Calculated properties

With DFT-PBE, we obtain for monoclinic Al5InP6 [Cm] (-2% uniaxial strain along [010]) a maximum first-shell In–neighbour separation r_max of 2.550 Å. Calculations on In2GaAl2Sb5 [Imm2] with DFT-PBE yield a maximum first-shell In–neighbour separation r_max of 2.864 Å.